formula & symmetry & case & method & work function [eV] \\
\hline
D03-type V$_3$Al & - & (110) surface, 8.5 Å thick film & MS-PBEl & 4.55 \\
CaLaYAg & P4mm & (110) surface, 7.7 Å film & r²SCAN+D3(BJ)-ATM & 2.86 \\
CrCo & Pmma & (001) surface, 12.9 Å film & r²SCAN-L & 4.27 \\
LiMoOsAl & F-43m & (110) surface, 8.5 Å thick film & HSEsol & 4.09 \\
Pd$_3$In & Pm-3m & (311) surface, 6.0 Å thick film & hybrid DFT (HSE06) & 4.54 \\
Zr$_3$Ta$_2$C$_5$ & C2/m & (100) surface, 18.7 Å thick film & HSEsol & 4.75 \\
WCo$_5$Al$_4$ & P4/mmm & (101) surface, 10.9 Å thick film & SG4 & 3.93 \\
MoNi$_2$Zn & - & slab cut parallel to the (110) plane, around 7 angstroms thick, outermost molybdenum swapped out for chromium & BEEF-vdW & 4.67 \\
PtV2S6 & C2/m & sheet, 1 layer & MGGAC & 5.89 \\
MgCuP & P-62m & (10-10) surface, 5.4 Å thick film & r²SCAN+rVV10 & 3.63 \\
MgCu$_2$SnSe$_4$ & Pmn2$_1$ & (010) surface, 14.0 Å thick film & r²SCAN+rVV10 & 5.26 \\
Ir$_2$Rh & Immm & (001) surface, 16.2 Å thick film & r²SCAN+SOC & 4.81 \\
La$_8$Ag$_2$Al & C2/m & (110) surface, 9.8 Å thick film & r²SCAN-L & 2.71 \\
SnAs & P6$_3$/mmc & (10-10) surface, 13.7 Å thick film & HISS & 5.05 \\
Ta4ZnGaC2 & P-6m2 & (11-20) surface, 4.6 Å film & optB88-vdW & 3.99 \\
Fe$_7$Si & I4/mmm & (100) surface, 5.9 Å thick film & DFT-PBEsol & 4.99 \\
Au$_3$Cu & - & slab cut parallel to the (0001) plane, thickness ≈ 12 Å, indexed as {0001} in the underlying hexagonal cell, Zn substituted for the outermost Au & vdW-DF3-opt2 & 4.81 \\
Sc$_3$In$_2$Se$_6$ & C2/m & (010) surface, 11.5 Å thick film & r²SCAN+SOC & 5.06 \\
Ir$_5$Pt & P4/mmm & (110) surface, 5.8 Å thick film & r²SCAN+SOC & 5.51 \\
LaPdSn & Pnma & (001) surface, 7.9 Å thick film & DFT-PBEsol & 3.03 \\
YCoSb$_2$ & P4/nmm & (101) surface, 7.8 Å thick film & DFT (LDA) & 4.54 \\
RhGa$_3$ & P4$_2$/mnm & (100) surface, 9.7 Å thick film & DFT (r2SCAN) & 4.50 \\
Ta$_5$Mo$_4$ & I4/mmm & (100) surface, 14.5 Å thick film & DFT (r2SCAN) & 4.02 \\
Hf$_2$TaSe$_4$Te$_2$ & C2/m & 2D slab, thickness 1 layer & DFT (r2SCAN) & 4.81 \\